Simulation summary

At the r²SCAN level, NbAl<sub>3</sub> (I4/mmm, tetragonal) (D0₂₂, uniaxial deformation normal to (001) with the transverse lattice clamped) shows a lowest vibrational frequency of a small supercell strained 12% in tension (rigid translations removed, imaginary shown as negative) of 2.79 THz and a lowest vibrational frequency of a small supercell strained 15% in tension (rigid translations removed, imaginary shown as negative) of 1.62 THz.